Computed values

* tetragonal MnCoSe2 in P-4m2, No. 115: HSE06 computed least direct gap 2.30 eV
* monoclinic ErSmTl2S4 in P2/m, No. 10: HSE06 (remark: 4f levels left out) computed least direct gap 2.29 eV, computed band gap with spin-orbit coupling 1.87 eV, computed least direct gap with spin-orbit coupling 2.27 eV
* orthorhombic SnZrTe4 in Cmc2_1, No. 36: HSE06 computed least direct gap 0.70 eV, computed band gap with spin-orbit coupling 0.50 eV, computed least direct gap with spin-orbit coupling 0.60 eV
* tetragonal RbFrH2Cl4 in I422, No. 97: HSE06 computed least direct gap 6.56 eV, computed band gap with spin-orbit coupling 6.42 eV, computed least direct gap with spin-orbit coupling 6.43 eV
* orthorhombic strontium metavanadate in C222, No. 21: HSE06 computed least direct gap 4.45 eV, computed band gap with spin-orbit coupling 4.37 eV
* SrMg2N2 in P-3m1: HSE06 computed least direct gap 2.91 eV, computed band gap with spin-orbit coupling 2.90 eV
* tetragonal Al2BeS4 in I-4, No. 82: HSE06 computed least direct gap 3.96 eV, computed band gap with spin-orbit coupling 3.93 eV
* triclinic Fe2Mg3O5 in P-1, No. 2: HSE06 computed least direct gap 3.04 eV